Simulation summary

| Crystal | Space group | Theory | Result |
|---|---|---|---|
| Co2Ni3 | R-3m | DFT-r2SCAN | local magnetic moment on Co 1.98 μ_B |
| Fr5AmO6 | C2/m | DFT-r2SCAN | local magnetic moment on Am 2.49 μ_B |
| Ba13Ca2 | P-1 | DFT-r2SCAN | local magnetic moment on Ca -0.03 μ_B |
| Ce(HCO2)3 (cerium triformate) | R3m | r2SCAN+U | local magnetic moment on Ce 0.96 μ_B |
| Na2RhO3 | C2/m | DFT-r2SCAN | local magnetic moment on Rh 0.49 μ_B |
| RbCrS2 | R-3m | DFT-r2SCAN | local magnetic moment on Cr 2.86 μ_B; local magnetic moment on S -0.08 μ_B |
| CaFeBN | P4/nmm | DFT-r2SCAN | local magnetic moment on Ca -0.03 μ_B; local magnetic moment on Fe 2.28 μ_B; local magnetic moment on B -0.03 μ_B |
| NaRhF6 | C2/m | DFT-r2SCAN | local magnetic moment on Rh 1.01 μ_B |
| Li2Ce2As2O | I4/mmm | DFT-r2SCAN | local magnetic moment on Ce 0.87 μ_B; local magnetic moment on As -0.03 μ_B |
| K3PuSi2O7 | Cmcm | r2SCAN+U | local magnetic moment on Pu 4.43 μ_B |
| BaCo4Sn6 | I-42m | DFT-r2SCAN | local magnetic moment on Co 0.64 μ_B |
| MnAu3Zn2 | P4/mmm | DFT-r2SCAN | local magnetic moment on Mn 4.21 μ_B |